Compound	Symmetry	Case	Functional	Remark	Result
NpAsS	P4/nmm	(100) surface, 9.5 Å film	PBEsol	-	average nearest-neighbor distance 2.661 Å; film thickness (nucleus to nucleus) 7.637 Å; shortest nearest-neighbor distance 2.617 Å
Mg2AuIn	P4/mmm	Ge_In, substitution level 1/8	r2SCAN	doubtful	substitution energy E_sub 0.34 eV
P2WO8	P-1	H substituting for O (site 4 of 6), 1 in 32	r2SCAN+rVV10	-	substitution energy E_sub 5.36 eV
ZrNb2WN4	P3m1	Ta substituting for Nb (site 1 of 2), 1 in 8	r2SCAN	-	unit-cell parameter a 2.976 Å; c 11.27 Å; average distance from the impurity site to the 6 nearest atoms 2.186 Å; relative change in volume per atom -0.036 %
CoPd2Al3(110)	P4/mmm	t_film = 4.1 Å	PBEsol	-	theoretical E_gap 0.00 eV
VRuNiGa	I-4m2	(100) surface, 3.8 Å film	LDA	doubtful: it includes the strain energy of another functional's geometry	E_surf 2.55 J/m2
MgZn2O3	P-3m1	(10-10) surface, 10.4 Å film	HSE12	-	E_vac − E_CBM 4.47 eV
TlF3	Pnma	(010) surface, 3.5 Å film	PBEsol	-	E_surf 0.18 J/m2
Cs4TeHI	I4mm	neutral Te_I, relative to the pure elements, supercell of 35 atoms	SevenNet-l3i5 (machine-learned potential)	-	formation energy 1.50 eV
OsRuP4	P2/m	(110) surface, 10.1 Å film	BLYP	doubtful: it includes the strain energy of another functional's geometry	E_surf 1.02 J/m2
ZrInSn	Cmcm	(001) surface, 4.2 Å film	PBEsol	-	theoretical E_gap 0.00 eV
AgC4N3	Ima2	Rh substituting for Ag, 16.7% Rh	PBEsol	-	total spin magnetic moment of the cell 2 Bohr magnetons; highest spin magnetic moment among all atomic sites 1.478 Bohr magnetons
WMo3Ru4(11-20)	P-6m2	t_film = 4.1 Å	HSE06	doubtful: it includes the strain energy of another functional's geometry	E_surf 2.82 J/m2
Ba2MgRuO6	Fm-3m	Zn substituting for Mg, 1 in 4	PBEsol	not the ground state	density of states within about 0.4 eV of the Fermi energy 0.418 states/eV per atom; spin polarization near the Fermi level 53.59 %; total spin magnetic moment of the cell 7.647 Bohr magnetons; highest spin magnetic moment among all atomic sites 0.993 Bohr magnetons
LaPt2PdSi2(10-10)	P-3m1	t_film = 10.9 Å	HSE06	-	theoretical E_gap 0.00 eV
IrZn2Ge	P63/mmc	-	MACE-MPA-0 (machine-learned potential)	-	elastic stiffness c44 39.12 GPa; Poisson's ratio (Voigt–Reuss–Hill average) 0.375; longitudinal wave speed c_L in a polycrystal 4.279 km/s; polycrystalline transverse sound velocity 1.915 km/s; θ_D from the mean sound velocity 256.3 K